DFT results

- Pt3Ni in P4/mmm: r2SCAN meta-GGA magnetic moment 0.5 μB per atom
- LiNi5 in P-62m: r2SCAN meta-GGA magnetic moment 0.5 μB per atom